Simulation summary

Calculations on an O atom (bonded to 4 In; 2.79 Å from the defect) at interstitial H (charge -1; as H on metal; nearest metals Zn at 1.8 Å, In at 1.8 Å, In at 2.6 Å, In at 3.2 Å and Ga at 3.3 Å) in glassy InGaZnO4 with HSE06 on r2SCAN geometries (remark: such values missed their lab check; a learned potential made the glass; usually not the lowest form at this charge; includes a lasting rearrangement of the glass) yield a ¹⁷O QCC (C_Q) of 3.25 MHz.